Calculations on aluminum-doped Hf0.75Zr0.25O2 in the polar Pca2_1 phase, Al on 6.25% of cation sites with compensating V_O on 1.56% of O sites (stress-free, single Hf23Zr7Al2O63 special quasirandom structure, collective polarization reversal through the nonpolar tetragonal intermediate) with HSE06 on r2SCAN+rVV10 geometries (remark: not checked against measurements; the tetragonal structure is distorted) yield a switching barrier of 49.7 meV per formula unit.